Computed values

With HSE06 hybrid DFT, we obtain for a substitutional H impurity at the C site (H(C)) in 4H-SiC (space group P63mc, No. 186) (4H structure, H off-center at the quasicubic C site, in the -1 charge state) (remark: from a small supercell, whose images affect the defect strongly; rough, as an atom is too loosely held to be harmonic) a stretching constant k(H–Si) for the nearest Si among atoms neighboring H or its starting site of 9.8 eV/Å², a longitudinal force constant between H and the 2nd nearest of the Si atoms neighboring it or its starting site of 1.8 eV/Å², a H–Si bond-stretching force constant (3rd closest Si atom among the neighbours of H and of its original site) of 1.0 eV/Å², a stretching constant k(H–C) for the nearest C among atoms neighboring H or its starting site of 2.4 eV/Å² and a H–Si bond-stretching force constant (4th closest Si atom among the neighbours of H and of its original site) of 0.7 eV/Å².